- a-InGaZnO₄ (low density, 5.53 g/cc), O atom (bonded to 1 In, 1 Ga and 2 Zn; 3.00 Å from the defect) at interstitial H (charge -1; as H on metal; nearest metals Ga at 1.5 Å, Ga at 2.5 Å, Ga at 2.6 Å, Zn at 3.2 Å and Ga at 3.4 Å): HSE06 on r²SCAN geometries (remark: such values missed their lab check; a learned potential made the glass; usually not the lowest form at this charge; includes a lasting rearrangement of the glass) ¹⁷O quadrupole coupling C_Q (eQV_zz/h) -2.84 MHz